Crystal; System; Functional; Remark; Result
HCl on F-capped TiN(111), one full F layer on the next layer's N sites; adsorbed without dissociation, 1.08/nm²; vdW-DF2; "not checked against measurements; an idealized termination"; adsorption energy (negative if bound) -0.15 eV
unsupported 2-cation-layer (111) slab cleaved from ferroelectric o-Hf0.5Zr0.5O2 (Pca21); polarization along the c axis, alternating Hf/Zr layers, bare surfaces; LDA on r2SCAN+rVV10 geometries; not checked against measurements; "energy of the crystal that it was cut from relative to the bulk monoclinic (P21/c) phase 43.3 meV per cation; vacuum level at the polarization's positive face minus that at its negative face -0.70 eV"
gas-phase dissociation FeCpCl(CO)2 → FeCpCl(CO) + CO; -; r2SCAN-D4//ωB97X-D3(BJ); "not checked against measurements; a ground state's spin is unsure"; bond dissociation energy at 0 K 1.47 eV
gas-phase electron-impact dissociative ionization e + SnF3I → SnF2I⁺ + F + 2e; -; PBE0-D3(BJ)//ωB97X-D3(BJ); not checked against measurements; thermochemical threshold energy at 0 K 13.33 eV
P-4m2 phase of Si3Ge in which bismuth substitutes for 12.5% of the germanium atoms (1.5×10²¹ dopants per cm³); ordered alloy, neutral dopants in a periodic supercell, undoped r2SCAN lattice parameters, without SOC; TASK on r2SCAN geometries; not checked against measurements; "shift of the valence band edge on doping (aligned at the host's cores) -0.049 eV; spectral weight kept by the valence band edge 98 %; share of the valence band edge on Bi 6.0 %; shift of the conduction band edge on doping (aligned at the host's cores) -0.461 eV; spectral weight kept by the conduction band edge 83 %; share of the conduction band edge on Bi 12 %"
gas-phase dissociative ionization e⁻ + Ir(EtCp)2 → Ir(EtCp)⁺ + EtCp + 2 e⁻; -; ωB97M-V//ωB97X-D3(BJ); not checked against measurements; thermochemical threshold energy at 0 K 10.83 eV
tetragonal (P42/nmc) HfO2 with La on 6.25% of the cation sites and Nb on 6.25% of the cation sites; clamped to the polar phase's (001) plane at 0% biaxial strain, in its own lowest orientation, one quasi-random Hf28La2Nb2O64 cell; GGA-PBEsol; "not checked against measurements; the tetragonal cell is distorted, and is tetragonal only on average"; "shortest edge of the pseudocubic cell 5.056 Å; middle edge of the pseudocubic cell 5.095 Å; longest edge of the pseudocubic cell 5.252 Å"
interstitial F at the coincidence interface of NiAl(110) with O-terminated α-quartz SiO2(0001); one solute atom per 1.74 nm², matched at 15:8 surface cells, rotated by 30°, SiO2 strained by 2.9% and 0.8%; GGA-PBEsol; "not checked against measurements; an idealized interface, with no sites tried inside the SiO2; the partner has distorted"; segregation energy from an interstitial site in bulk NiAl (negative if bound) (most stable site) -3.86 eV